DFT results

K3MnCrO8 (space group R3m) by HSE06, on r2SCAN+rVV10's cells => change in the HSE06 band gap for 1% of stretch in the plane 30 meV
KMgAs (space group P4/nmm) by HSE06, on r2SCAN+rVV10's cells => change in the HSE06 band gap for 1% of stretch in the plane -19 meV
Zn2ScAlSe5 (space group R3m) by HSE06, on optB86b-vdW's cells => change in the HSE06 band gap for 1% of stretch in the plane 53 meV